Calculated properties

compound  system  functional  remark  relative energy ΔE of the reactant complex (free gas + empty glass = 0) [eV]
amorphous silicon oxycarbide with 9% C and no H (modelled as Si42C10O64)  reaction Si-O + H2S → Si-SH + H-O of one molecule with one Si-O bond, at one 1.67 Å bond picked for a low transition state and for a low product, with the attacked Si bonded to 4 O, and the leaving O to 2 Si at an angle of 133° to the bond  r²SCAN+rVV10  not checked against measurements; the glass is a bond-switching model  -0.47
borophosphosilicate glass (Si₂₈B₆P₄O₇₅, B:P:Si = 3:2:14)  reaction P=O + H2 → P(H)-OH of one molecule with one P=O bond, at one 1.45 Å bond picked for a low product, with the attacked P bonded to 4 O, and the double bond's O to 1 P  rev-vdW-DF2 on r²SCAN+rVV10 geometries  not checked against measurements; the glass is a bond-switching model  0.41
a-Si₄O₅N₂  reaction Si-O + HCl → Si-Cl + H-O of one molecule with one Si-O bond, at one 1.64 Å bond picked as typical, with the attacked Si bonded to 3 O and 1 N, and the leaving O to 2 Si at an angle of 117° to the bond  r²SCAN+rVV10  not checked against measurements; a learned potential made the glass  0.86
a-HfAl₂O₅  reaction Hf-O + NH3 → Hf-NH2 + H-O of one molecule with one Hf-O bond, at one 2.12 Å bond picked as typical, with the attacked Hf bonded to 6 O, and the leaving O to 2 Al and 1 Hf at angles of 117° and 132° to the bond  r²SCAN on r²SCAN+rVV10 geometries  not checked against measurements; a learned potential made the glass; other bonds change too; the search is unsure in glasses with a metal  0.68